Simulation summary

| Formula | System | Theory | Remark | Result |
|---|---|---|---|---|
| rearranged amorphous HfO2 with F | recoil ejection of HfF from the surface, single trajectory, E_recoil = 26.12 eV, HfF with its bridging ligands kicked collectively along the outward normal, 4 Hf–O + 2 Hf–F + 1 F–Hf bonds to the surface, Hf depth 3.49 Å below the top atom, cell area 1.19 nm², 0 K, leaving fragment = kicked atoms + ligands still attached − any lost | r2SCAN molecular dynamics | a learned potential made the glass | sum of the atomic-sphere magnetic moments of the departing fragment at 97.76 fs 0.00 μ_B; sum of the atomic-sphere magnetic moments of the departing fragment at 117.91 fs 0.00 μ_B; sum of the atomic-sphere magnetic moments of the departing fragment at 138.57 fs 0.00 μ_B; sum of the atomic-sphere magnetic moments of the departing fragment at 159.58 fs 0.00 μ_B; sum of the atomic-sphere magnetic moments of the departing fragment at 180.8 fs 0.00 μ_B; sum of the atomic-sphere magnetic moments of the departing fragment at 204.5 fs 0.00 μ_B |
| (110)-oriented aluminum with 13.3 × 10¹⁴ chlorine atoms/cm² added to its bare surface | recoil ejection of AlCl from the surface, kick along the outward normal to the group fragment of 1 Al and 1 Cl as a whole with ligands that it shared with its neighbours, which has 6 Al-Al and 1 Cl-Al bonds to the surface and whose Al lies 5.69 Å below the highest atom, 0.90 nm² cell at 0 K, one trajectory after a recoil of 6.039 eV, the departing fragment being the kicked atoms with any ligands that hung on them, less any that have broken away | r2SCAN molecular dynamics | may be off, as the trajectory didn't conserve energy well | sum of the atomic-sphere magnetic moments of the departing fragment at 202.88 fs 0.00 μ_B; sum of the atomic-sphere magnetic moments of the departing fragment at 245.74 fs 0.00 μ_B; sum of the atomic-sphere magnetic moments of the departing fragment at 311.96 fs 0.00 μ_B; sum of the atomic-sphere magnetic moments of the departing fragment at 397.67 fs 0.00 μ_B; sum of the atomic-sphere magnetic moments of the departing fragment at 471.69 fs 0.00 μ_B; sum of the atomic-sphere magnetic moments of the departing fragment at 534.02 fs 0.00 μ_B |